Formula, Symmetry, Case, Method, Remark, Defect formation enthalpy ΔHf [eV]
calcium titanium iridium oxide (CaTi2IrO8), Cmmm, "neutral O interstitial, 24-atom simulation cell, with respect to the elemental phases", LAK, doubtful: it includes the strain energy of another functional's geometry, 1.2